Simulation summary

low-density amorphous structure of InGaZnO$_4$ at 5.53 grams per cubic centimetre, O atom (bonded to 1 In and 2 Ga; 3.86 Å from the defect) at interstitial H (charge +1; as a hydroxyl; nearest metals Ga at 2.3 Å, Ga at 2.3 Å, Zn at 2.5 Å, In at 2.9 Å and In at 3.0 Å) / HSE06 on r2SCAN geometries (remark: such values missed their lab check; a learned potential made the glass; includes a lasting rearrangement of the glass) / quadrupole coupling C_Q of ¹⁷O 5.23 MHz